Calculated properties

In2Se3 (Cc), (010) surface, ending in InSe2 over Se | r2SCAN+rVV10 | scalar surface stress ½ Tr f (positive if tensile) -0.2 N/m
Cu2GaAlSe2S2 (C2), (11-1) surface, ending in S over Al, from the bulk band edges | DFT-r2SCAN | CBM depth below vacuum 4.3 eV
triclinic AuClO3Se (P-1, No. 2), oxygen vacancy, 2i site at (0.34, 0.65, 0.05), in equilibrium with the host's decomposition products | r2SCAN+rVV10 with HSE06 band edges (remark: further charges may be stable) | defect formation energy at the valence band maximum (q = +2) -0.04 eV | defect formation energy at the valence band maximum (q = +1) 0.41 eV | defect formation energy at the valence band maximum (q = 0) 1.06 eV
(100) orthorhombic BaMgPSbSr surface (Cmc2_1, No. 36), terminated by BaMgPSbSr over BaMgPSbSr, from the bulk band edges | DFT-HSE06 | CBM depth below vacuum 2.3 eV
L10 NiCu (P4/mmm), (100) surface, ending in Cu over Ni | DFT-r2SCAN | workfunction 4.7 eV
MgCd2ZnTe4 (I-4), Mg on Zn's site, in the growth that favours it most | r2SCAN+rVV10 with HSE06 band edges | defect formation energy at mid-gap -0.02 eV
orthorhombic Al4BaS7 (Pmn2_1, No. 31), native sulfur interstitial | r2SCAN with HSE06 band edges | ZPL for capture of a valence-band hole (initial charge state -2) 2.47 eV | structural relaxation energy after a defect of charge -2 captures a hole 1.03 eV | Eem (radiative h⁺ capture, initial charge -2) 1.44 eV | luminescence band width at 300 K for capture of a hole by the defect with charge -2 0.56 eV
Mg0.5Zn0.5V2O6 (C2/m), random alloy | DFT-r2SCAN | V/N 11 Å3/atom